DFT results

When Hf2MgO6Zn in R3 is calculated with PBEsol, the electron band mass is 0.41 m₀.

We ran PBEsol on O6Sr2TiZr in I4/m (uniaxial [110] strain of -1.5%) (remark: doubtful) and found that its electron band mass is 0.79 m₀.

When titanium dioxide (TiO2) in I41/amd (fixed HfO2 cell) is calculated with PBEsol, the electron band mass is 0.74 m₀. Experiment gives unstrained TiO2 (anatase, I41/amd) an electron mass of 1 m_e (single crystal).

We ran rVV10 on GeSSeSn in Pm (-1.5% (001) biaxial strain) and found that its electron band mass is 0.27 m₀.

When In4Se3S in P3m1 is calculated with r2SCAN, the electron band mass is 0.12 m₀.

When AlInO3 in R3 is calculated with PBEsol, the electron band mass is 0.28 m₀.

When TlInI2 in P4/mmm is calculated with RPBE (remark: doubtful), the electron band mass is 0.35 m₀.

When a sheet of BiSb3Te6 (+1% biaxial strain in its plane) is calculated with PBEsol+D3(BJ), the electron band mass is 0.09 m₀.

We ran WC on a sheet of GeSc2Te4 (+1.6% uniaxial strain along a shortest lattice vector) (remark: doubtful) and found that its electron band mass is 0.40 m₀.

We ran PBEsol on hexagonal lanthanum oxide (ε_biax = +1.5% in the (10-10) plane, all other strains zero) (remark: doubtful) and found that its electron band mass is 1.29 m₀.

When ordered W0.5Mo0.5O3 in Pmn21 (+2% (010) biaxial strain) is calculated with rev-vdW-DF2, the electron band mass is 1.03 m₀.

When ordered In0.75Ga0.25P in P-43m (-1% (001) biaxial strain) is calculated with GLLB-SC, the electron band mass is 0.10 m₀.